| formula | symmetry | system | functional | remark | result |
|---|---|---|---|---|---|
| O4 Si1 Ti1 | Pmmm, #47 | - | GGA-PBEsol | doubtful | ε$_∞$ (isotropic average) 5.810; long-wavelength index of refraction (isotropic average) 2.410 |
| LiHSe | Pmc21 | on the lattice of LiHS | GGA-PBEsol | - | ε$_∞$ (isotropic average) 4.217; long-wavelength index of refraction (isotropic average) 2.054 |
| Cs2 F6 Li1 Rh1 | P$\bar{3}$m1, #164 | - | EV93 | - | ε$_∞$ (isotropic average) 2.435; long-wavelength index of refraction (isotropic average) 1.560; double refraction (n$_e$ − n$_o$) 0.023 |